When W_5 supported on α-cristobalite SiO2(101) with Si-CH3 groups at a coverage of 4.9 nm⁻² (lowest form found, unreacted with the surface) is calculated with r2SCAN+rVV10 (remark: this method missed its lab check), the energy per metal atom referenced to the bulk phase of the metal is 4.19 eV and the energy released per atom on forming the adsorbed cluster from free gas-phase atoms (positive if exothermic) is 4.16 eV. We ran r2SCAN+rVV10 on Ir_6 on O-terminated TiN(111), O filling every site of the next N layer (lowest form found, unreacted with the surface) (remark: this method missed its lab check; an idealized termination) and found that its energy per metal atom referenced to the bulk phase of the metal is 2.94 eV and its energy released per atom on forming the adsorbed cluster from free gas-phase atoms (positive if exothermic) is 4.64 eV. When a 5-atom Ag cluster on bare Ge(100), with buckled dimers (p(2×2)) (lowest form found, unreacted with the surface) is calculated with r2SCAN+rVV10 (remark: this method missed its lab check), the energy per metal atom referenced to the bulk phase of the metal is 0.47 eV, the energy released per atom on forming the adsorbed cluster from free gas-phase atoms (positive if exothermic) is 2.71 eV and the energy cost of dividing into two surface-bound clusters with 3 and 2 atoms is 0.65 eV. We ran r2SCAN+rVV10 on a 2-atom Ni cluster on Si(111), with one H on each top Si atom (lowest form found, including any reaction with the surface) (remark: this method missed its lab check; it reacts with the surface, and a lower structure may well be missing) and found that its energy per metal atom referenced to the bulk phase of the metal is 1.09 eV and its energy released per atom on forming the adsorbed cluster from free gas-phase atoms (positive if exothermic) is 3.76 eV. When Ru2 cluster on defective freestanding 1L-MoS2, with 1 of every 16 top-face S atoms missing (lowest form found, unreacted with the surface) is calculated with r2SCAN+rVV10 (remark: this method missed its lab check), the energy per metal atom referenced to the bulk phase of the metal is 2.37 eV and the energy released per atom on forming the adsorbed cluster from free gas-phase atoms (positive if exothermic) is 4.30 eV. We ran r2SCAN+rVV10 on Zn4/Ru(0001) (lowest form found, unreacted with the surface) (remark: this method missed its lab check; a larger cell may hold a lower, longer shape) and found that its energy per metal atom referenced to the bulk phase of the metal is -0.45 eV, its energy released per atom on forming the adsorbed cluster from free gas-phase atoms (positive if exothermic) is 2.14 eV and its energy cost of dividing into two surface-bound clusters with 2 and 2 atoms is 0.24 eV. When a 2-atom Mo cluster on monolayer MoTe2 (lowest form found, unreacted with the surface) is calculated with r2SCAN+rVV10 (remark: this method missed its lab check; rests on an intact structure that is metastable against reacting with the surface), the energy per metal atom referenced to the bulk phase of the metal is 4.01 eV and the energy released per atom on forming the adsorbed cluster from free gas-phase atoms (positive if exothermic) is 1.98 eV. We ran r2SCAN+rVV10 on Co_6 cluster on the clean TaC(100) surface (lowest form found, unreacted with the surface) (remark: this method missed its lab check; a larger cell may hold a lower, longer shape; the reference is hcp Co, though this method puts fcc lower) and found that its energy per metal atom referenced to the bulk phase of the metal is 0.92 eV. When Pd_4 cluster on the clean GaN(10-10) surface (lowest form found, unreacted with the surface) is calculated with r2SCAN+rVV10 (remark: this method missed its lab check; this method wrongly makes the bulk metal magnetic), the energy per metal atom referenced to the bulk phase of the metal is 1.06 eV. We ran rev-vdW-DF2 on W_6 cluster supported on a MoSe2 monolayer (lowest form found, unreacted with the surface) (remark: the same calculation in r2SCAN+rVV10 missed its lab check) and found that its energy per metal atom referenced to the bulk phase of the metal is 3.15 eV and its energy released per atom on forming the adsorbed cluster from free gas-phase atoms (positive if exothermic) is 5.58 eV. We ran PBEsol on Mo_6 cluster on the clean RuO2(110) surface (lowest form found, unreacted with the surface) (remark: the same calculation in r2SCAN+rVV10 missed its lab check; a larger cell may hold a lower, longer shape; rests on an intact structure that is metastable against reacting with the surface; the slab's magnetism may be an artefact; the flat form may be barely stable, or a saddle; the flat form isn't level) and found that its energy per metal atom referenced to the bulk phase of the metal is 0.91 eV, its energy released per atom on forming the adsorbed cluster from free gas-phase atoms (positive if exothermic) is 6.21 eV and its energy cost of dividing into two surface-bound clusters with 3 and 3 atoms is -0.82 eV. When Co2 cluster adsorbed on the bare WC(0001) surface with W termination (lowest form found, unreacted with the surface) is calculated with r2SCAN+rVV10 (remark: this method missed its lab check; the reference is hcp Co, though this method puts fcc lower), the energy per metal atom referenced to the bulk phase of the metal is 0.53 eV. We ran r2SCAN+rVV10 on a 3-atom Al cluster on bare β-Si3N4(0001) (lowest form found, unreacted with the surface) (remark: this method missed its lab check; the surface is metastable, as it has a lower form) and found that its energy per metal atom referenced to the bulk phase of the metal is -0.99 eV and its energy released per atom on forming the adsorbed cluster from free gas-phase atoms (positive if exothermic) is 4.72 eV. We ran RPBE on a 2-atom Pd cluster on Cu(100) (lowest form found, unreacted with the surface) (remark: the same calculation in r2SCAN+rVV10 missed its lab check; this method wrongly makes the bulk metal magnetic) and found that its energy per metal atom referenced to the bulk phase of the metal is 0.14 eV. We ran r2SCAN+rVV10 on Co_4 on clean distorted-cubic TaN(100) (lowest form found, unreacted with the surface) (remark: this method missed its lab check; the slab's magnetism may be an artefact; a soft, vacancy-free slab, unlike the real crystal; the flat form isn't level; the reference is hcp Co, though this method puts fcc lower) and found that its energy per metal atom referenced to the bulk phase of the metal is 1.36 eV. When Al_6 cluster supported on a WSe2 monolayer (lowest form found, unreacted with the surface) is calculated with r2SCAN+rVV10 (remark: this method missed its lab check), the energy per metal atom referenced to the bulk phase of the metal is 1.42 eV, the energy released per atom on forming the adsorbed cluster from free gas-phase atoms (positive if exothermic) is 2.32 eV, the energy cost of dividing into two surface-bound clusters with 4 and 2 atoms is 3.02 eV and the energy cost of dividing into two surface-bound clusters with 3 and 3 atoms is 3.56 eV. When a 5-atom W cluster on bare α-MoO3(010) (lowest form found, unreacted with the surface) is calculated with rev-vdW-DF2 (remark: the same calculation in r2SCAN+rVV10 missed its lab check; may include a change of the surface itself; an atom lies within the surface; a much lower form may have been missed; rests on an intact structure that is metastable against reacting with the surface; the program warned about an electronic state), the energy per metal atom referenced to the bulk phase of the metal is 1.44 eV, the energy released per atom on forming the adsorbed cluster from free gas-phase atoms (positive if exothermic) is 7.29 eV and the energy cost of dividing into two surface-bound clusters with 3 and 2 atoms is -0.59 eV. We ran r2SCAN+rVV10 on a 6-atom gold cluster supported on monolayer HfS2 in the 1T phase (lowest form found, unreacted with the surface) (remark: this method missed its lab check) and found that its energy per metal atom referenced to the bulk phase of the metal is 1.31 eV, its energy released per atom on forming the adsorbed cluster from free gas-phase atoms (positive if exothermic) is 2.51 eV, its energy cost of dividing into two surface-bound clusters with 4 and 2 atoms is 1.79 eV and its energy cost of dividing into two surface-bound clusters with 3 and 3 atoms is 1.64 eV. When a cluster of 5 Co atoms on the bare monoclinic HfO2(-111) surface (lowest form found, unreacted with the surface) is calculated with rev-vdW-DF2 (remark: the same calculation in r2SCAN+rVV10 missed its lab check; the flat form isn't level), the energy per metal atom referenced to the bulk phase of the metal is 1.85 eV, the energy released per atom on forming the adsorbed cluster from free gas-phase atoms (positive if exothermic) is 3.32 eV and the energy cost of dividing into two surface-bound clusters with 3 and 2 atoms is 1.92 eV. We ran PBEsol on a 6-atom Ir cluster on Ti(0001) (lowest form found, unreacted with the surface) (remark: the same calculation in r2SCAN+rVV10 missed its lab check; the program warned about an electronic state; the slab's magnetism may be an artefact) and found that its energy per metal atom referenced to the bulk phase of the metal is -0.81 eV, its energy released per atom on forming the adsorbed cluster from free gas-phase atoms (positive if exothermic) is 9.18 eV, its energy cost of dividing into two surface-bound clusters with 4 and 2 atoms is 0.13 eV and its energy cost of dividing into two surface-bound clusters with 3 and 3 atoms is 0.13 eV. When a 5-atom molybdenum cluster supported on monolayer PtSe2 in the 1T phase (lowest form found, unreacted with the surface) is calculated with PBEsol (remark: the same calculation in r2SCAN+rVV10 missed its lab check; rests on an intact structure that is metastable against reacting with the surface), the energy per metal atom referenced to the bulk phase of the metal is 2.68 eV, the energy released per atom on forming the adsorbed cluster from free gas-phase atoms (positive if exothermic) is 4.44 eV and the energy cost of dividing into two surface-bound clusters with 3 and 2 atoms is 3.28 eV.